Simulation summary

We ran LDA on Ti6Nb4CoPd (No. 139) (+1.5% (110) biaxial strain) and found that its calculated band gap is 0.00 eV.

When half-Heusler TaPtGa is calculated with vdW-DF3-opt1, the K0 is 189 GPa.